First-principles data

Q: What does r2SCAN+rVV10 shifted to the HSE06 gap give for monoclinic NaCu2AuCl8 (space group P2/m)?
A: The computed onset above band gap is 0.08 eV, the onset of direct absorption at 10 per μm is 2.62 eV, the direct absorption at 589 nm is 0.00 per μm and the efficiency of an ideal solar cell 0.5 μm thick by direct absorption is 10.1 %.

Task: estimate the DFT-r2SCAN result for orthorhombic Nb2VW3Mo6 (space group Immm).
Answer: states at the Fermi level 0.44 per eV per atom

Q: What does DFT-r2SCAN give for cubic cesium nickel ferrocyanide (space group Fm-3m)?
A: The bulk over shear modulus is 3.28, the longitudinal sound speed is 5.22 km/s, the transverse sound speed is 2.43 km/s, the mean sound speed is 2.74 km/s, the Debye temperature is 319 K and the minimum lattice thermal conductivity is 0.86 W/(m K).

Task: estimate the DFT-r2SCAN result for La4PdPt2 (space group C2/m) (remark: metallic, and in good metals electrons carry most of the heat).
Answer: bulk over shear modulus 3.07, longitudinal sound speed 2.92 km/s, transverse sound speed 1.39 km/s, mean sound speed 1.56 km/s, Debye temperature 150 K and minimum lattice thermal conductivity 0.33 W/(m K)